[rev-vdW-DF2] WPt [Pmma, orthorhombic], (001) face, t_film = 5.0 Å: computed band gap = 0.00 eV
[GW (G0W0 from PBE)] TaN [I41md, tetragonal]: computed band gap = 0.78 eV [expt.: TaN (ε, hexagonal, P-62m): band gap = 0 eV (a metal, no gap)]